## CaCu5-type SrPt5
LAK results
density of states within about 0.4 eV of the Fermi level: 0.632 states/eV per atom

## intermetallic Sc4RuCu2Ga (R-3m, No. 166), Ga_Sc^{0} defect (next to 4 Cu, 1 Ga, 3 Ru and 6 Sc), calculated in a cell of 32 atoms
r²SCAN+SOC results
density of states within about 0.4 eV of the Fermi level: 0.558 states/eV per atom